{"compound": "Co-for-Mo substitution at the (114)[1-10] symmetric tilt grain boundary in MoSi2 with the C11b structure", "system": "one solute atom per 0.81 nm²", "method": "GGA-PBEsol", "remark": "not checked against measurements", "minimum segregation energy over all sites, relative to a substitutional site in bulk MoSi2 (negative if bound) [eV]": -1.82}